Ca₂CdSb₂ (space group Pnma, no. 62), (100) face, 10.7 Å slab by HSE03 (remark: doubtful: it includes the strain energy of another functional's geometry) → γ_surf 0.41 J m⁻²
AgInTe₂ (space group I-42d, no. 122), molybdenum substitutional on silver (MoAg), dopant: Mo, 25% by r²SCAN+rVV10 (remark: doubtful: the run may have ended in a false, metastable or unconverged electronic or spin state) → net spin magnetisation per cell 0.970 Bohr magnetons, maximum atom-resolved spin moment 0.769 Bohr magnetons
lithium niobate-type MgTiO₃, cadmium substitutional on titanium (CdTi), 1 out of 8 by DFT (r2SCAN) → cell length a 5.099 Å, unit cell dimension c 13.88 Å, mean dopant–neighbour distance over the 3 closest atoms 2.123 Å, change in average atomic volume 2.381 %
Hf3FeCo2 (space group P-3m1) by DFT-PBEsol → near-Fermi-level density of states (DOS, window half-width ≈ 0.4 eV) 0.766 states/eV per atom, spin polarization P close to the Fermi level 11.66 %, maximum atom-resolved spin moment 0.887 Bohr magnetons
BaSr2Zn (space group P4/mmm), (110) surface, 8.4 Å film by DFT-PBEsol → γ_surf 0.44 J m⁻²
Pb₅S₃Te₂ (space group R-3m, no. 166) by DFT-PBEsol → heat of formation -0.47 eV per atom
CsCl-type TiRu, cadmium substitutional on titanium (CdTi), 1 out of 16 by MS-PBEl (remark: doubtful: it includes the strain energy of another functional's geometry) → substitution energy E_sub 2.29 eV
V2Cr2GaSe8 (space group Imm2), (110) surface, 15.1 Å film by DFT-PBEsol → near-Fermi-level density of states (DOS, window half-width ≈ 0.2 eV) 0.422 states/eV per atom, spin polarization P close to the Fermi level -33.84 %, maximum atom-resolved spin moment 2.324 Bohr magnetons